DFT results

When BaSr2IrO6 (barium strontium iridium oxide) (#12) is calculated with HSE06, the magnetization M is 0.3 μB per atom. When an yttrium atom occupying a lanthanum lattice site (Y_La) in intermetallic LaIr2Al3 (#191) (1 out of 6) is calculated with PBEsol, the electronic DOS in a window of about ±0.4 eV centered on the Fermi energy is 0.555 states/eV per atom. We ran r²SCAN on a neutral missing tungsten atom (v_W) (site 2 of 2) in intermetallic TiW2MoAl12 (#25) (calculated in a cell of 32 atoms) and found that its electronic DOS in a window of about ±0.4 eV centered on the Fermi energy is 0.315 states/eV per atom. When an indium atom occupying a platinum lattice site (In_Pt) in orthorhombic platinum silicide (1 out of 16) is calculated with rVV10, the electronic DOS in a window of about ±0.4 eV centered on the Fermi energy is 0.289 states/eV per atom. We ran HSE06 on RbMgP (P4/nmm) and found that its unit-cell parameter a is 4.489 angstrom, its c-axis lattice parameter is 7.982 angstrom, its crystal density is 2.906 g/cm³, its mean nearest-neighbour (NN) spacing is 2.922 angstrom and its mean interatomic distance between rubidium and its 18 nearest neighbouring atoms is 3.893 angstrom. When the (001) facet of Cs2PuO2Cl4 (cesium plutonyl chloride) (#12) (film thickness 17.7 Å) is calculated with PBEsol, the magnetization M is 0.2 μB per atom. When the (100) intermetallic MnFe7 surface (#139) (film thickness 3.9 Å) is calculated with PBEsol (remark: doubtful), the vacuum work function is 4.9 eV. We ran r2SCAN+D3(BJ) on Ga substituting for Zn in CdZnI4 (P-4m2) (1 in 4) (remark: doubtful: the moment doesn't fit the electron count, so bands are partly filled on this k-mesh) and found that its total spin magnetic moment of the cell is 0.778 μ_B and its largest local spin magnetic moment μ_spin is 0.229 μ_B. When MnCa2SbO6 (#12) is calculated with r²SCAN (remark: not the ground state), the calculated largest Eg near the Fermi energy is 0.754 eV and the calculated electronic gap between occupied and empty levels is 0.754 eV. We ran r2SCAN+D3(BJ) on a hafnium atom occupying a lanthanum lattice site (Hf_La) (site 2 of 2) in triclinic W2La2O9 (1 out of 4) (remark: doubtful: the result may have an error that comes from the set-up or the analysis) and found that its largest local spin magnetic moment μ_spin is 0.224 μ_B. We ran r²SCAN on a neutral missing tantalum atom (v_Ta) in intermetallic TaW2Mo (#44) (calculated in a cell of 36 atoms) and found that its average outward displacement of the defect's nearest neighbors is -0.049 angstrom and its greatest distance moved by any host atom is 0.054 angstrom. We ran r²SCAN on a neutral oxygen interstitial defect (O_i) in CsAu3S2 (cesium gold sulfide) (#164) (relative to the pure elements, supercell of 36 atoms) and found that its E_form is 0.0 eV. When neutral antisite gallium on the manganese sublattice (Ga_Mn) in intermetallic MnGaAl (#131) (relative to the pure elements, supercell of 24 atoms) is calculated with MACE-MPA-0 (machine-learned potential), the E_form is 1.2 eV. When a neutral Tl vacancy in Na2TlInS4 (P2/m) (32-atom cell, from the pure elements) is calculated with rVV10 (remark: doubtful: it includes the strain energy of another functional's geometry), the E_form is 3.7 eV. We ran BEEF-vdW on a zinc atom occupying a gallium lattice site (Zn_Ga) (site 2 of 3) in Ga7AlAs8 (gallium aluminum arsenide) (#42) (1 out of 14) (remark: doubtful: it includes the strain energy of another functional's geometry) and found that its substitutional energy is 0.6 eV. We ran MACE-MPA-0 (machine-learned potential) on SrTaNiAs2 (F222) and found that its cell volume per atom is 21 Å³ per atom.